DFT results

formula; symmetry; method; remark; formation energy [eV atom⁻¹]
LaAlSb2S6; R3m; SCAN; doubtful: it includes the strain energy of another functional's geometry; -0.89